MoN (molybdenum mononitride) (Pnma, No. 62), interstitial Cl, alternative low-energy site, Cl kicks out a host N atom and occupies its site, coordinated by 6 Mo and 8 N, 0.10 Å from the nearest ideal N position, with host N displaced off-lattice
functional: DFT (r2SCAN)
nearest Cl–Mo separation: 2.34 angstrom
nearest Cl–N separation: 2.82 angstrom